Simulation summary

Task: estimate the rVV10 result for monoclinic WSeTe [C2/m].
Answer: DOS within ~0.2 eV of E<sub>F</sub> 0.266 states/eV per atom

Q: What does MACE-MPA-0 (machine-learned potential) give for a neutral Te-on-Pb antisite defect (Te<sub>Pb</sub>) (next to 3 S and 3 Te) in monoclinic Pb<sub>4</sub>CdSTe<sub>4</sub> [C2/m] (30-atom cell, from the pure elements)?
A: The energy of formation is 1.65 eV.

Q: What does PET-OMAD-S (machine-learned potential) give for tetragonal Sr<sub>4</sub>Ag<sub>4</sub>Te<sub>3</sub>SBr<sub>4</sub> [I4mm]?
A: The VRH shear modulus G is 10.82 GPa, the Young's modulus (Voigt–Reuss–Hill average) is 29.50 GPa, the maximum zone-centre phonon frequency ω<sub>max</sub> of the modelled cell is 214.8 cm-1, the ν<sub>H</sub> is 0.363, the polycrystalline longitudinal sound velocity is 2.895 km/s and the polycrystalline transverse sound velocity is 1.342 km/s.

Q: What does PBEsol give for a (001) slab of monoclinic Cr<sub>2</sub>AgS<sub>4</sub> [C2/m] (15.8 Å film)?
A: The surface energy is 1.02 J/m2.

Task: estimate the LDA result for a 2D slab of triclinic MnTa<sub>2</sub>F<sub>12</sub> [P-1] (2 layers).
Answer: E<sub>vac</sub> − E<sub>VBM</sub> 7.09 eV

Q: What does r²SCAN give for orthorhombic Y<sub>6</sub>RuRh<sub>5</sub> [Cmmm]?
A: The unit-cell parameter a is 4.826 Å, the lattice constant b is 14.48 Å and the c lattice constant is 6.813 Å.

Task: estimate the LDA (VWN) result for orthorhombic CdPtSi [Pnma].
Answer: DOS within ~0.4 eV of E<sub>F</sub> 0.324 states/eV per atom

Task: estimate the SevenNet-l3i5 (machine-learned potential) result for a substitutional N impurity at the O site (N<sub>O</sub>) (3-fold site) in monoclinic Sr<sub>2</sub>ScZrO<sub>6</sub> [C2/m] (1 in 18).
Answer: substitution energy E<sub>sub</sub> 4.82 eV

Task: estimate the r²SCAN result for a substitutional Cl impurity at the O site (Cl<sub>O</sub>) (next to 5 Li and 1 Ru) in monoclinic Li<sub>3</sub>RuO<sub>4</sub> [P2/c] (1 in 16).
Answer: net spin magnetic moment per cell 1 μ_B and maximum site-projected spin moment 1.658 μ_B

Task: estimate the HSE06 result for a substitutional Hg impurity at the Ga site (Hg<sub>Ga</sub>) in tetragonal GaAl<sub>2</sub>P<sub>2</sub>Sb [I-4m2] (1 in 5).
Answer: calculated maximum gap around the Fermi energy 1.596 eV and calculated energy of the lowest unoccupied state relative to the highest occupied state 0.000 eV

Q: What does LDA give for a neutral Pd-on-Ge antisite (next to 3 Nb and 6 Pd) in NbPdGe [P-62m] (27-atom cell)?
A: The DOS within ~0.4 eV of E<sub>F</sub> is 0.674 states/eV per atom.

Q: What does PBEsol give for cubic MgSc<sub>2</sub>Ir [Fm-3m]?
A: The DOS within ~0.4 eV of E<sub>F</sub> is 0.668 states/eV per atom.

Task: estimate the r²SCAN result for orthorhombic CoPt<sub>2</sub>Cu<sub>4</sub> [Immm].
Answer: calculated bandgap 0.00 eV

Task: estimate the mBEEF result for a neutral Sc-on-Y antisite defect (Sc<sub>Y</sub>) (site 2 of 3) in rhombohedral Y<sub>5</sub>Sc<sub>3</sub>As<sub>8</sub> [R-3m] (32-atom cell, from the pure elements).
Answer: energy of formation 0.42 eV

Q: What does r²SCAN give for a substitutional Sb impurity at the Cr site (Sb<sub>Cr</sub>) (site 2 of 2) in hexagonal Cr<sub>4</sub>AuGeC<sub>2</sub> [P-6m2] (1 in 16) (remark: doubtful)?
A: The spin polarisation in the vicinity of the Fermi level is 14.72 % and the maximum site-projected spin moment is 2.679 μ_B.

Task: estimate the PET-OMAD-S (machine-learned potential) result for In2Ag2Au2BiSb [Amm2].
Answer: volume per atom 21.6 Å^3/atom